crystalline ZrF4 (C2/c), etch reaction ZrF4(s) + 3 Hdmae(g) → ZrF(dmae)3(g) + 3 HF(g) (dmae = 2-dimethylaminoethoxide); HSE06-D3(BJ)//r²SCAN+rVV10 (remark: only r2SCAN+rVV10 has a lab check's verdict); overall reaction energy per atom removed 2.47 eV
fluorinated m-ZrO2(-111) with 18.0 F/nm², reaction Zr* + 4 F* + Hacnac(g) → Zr vacancy + ZrF3(acnac)(g) + HF(g) (acnac = 4-iminopent-2-en-2-olate) at a top Zr atom (originally bonded to 6 F; already out on the surface, 6.4 Å from its lattice site), in a rebuilt form of the surface, 1.33 nm² cell; r²SCAN+rVV10 (remark: this method missed its lab check on which materials etch; the surface has many rebuilt forms, and lower ones may exist; the surface is metastable, as it has a lower form); overall reaction energy per atom removed 2.37 eV
HfF4(100) slab, reaction Hf* + 4 F* + 4 NH3(g) → Hf vacancy + Hf(NH2)4(g) + 4 HF(g) at a top Hf atom (originally bonded to 6 F), 1.52 nm² cell; RPBE//r²SCAN+rVV10 (remark: r2SCAN+rVV10 missed its lab check on which materials etch); overall reaction energy per atom removed 5.83 eV
sixfold-coordinated site on GaF3(01-12), reaction Ga* + 3 F* + C2H6(g) → Ga vacancy + GaF2(C2H5)(g) + HF(g) at a top Ga atom (originally bonded to 6 F), 2.01 nm² cell; RPBE//r²SCAN+rVV10 (remark: r2SCAN+rVV10 missed its lab check on which materials etch); overall reaction energy per atom removed 2.61 eV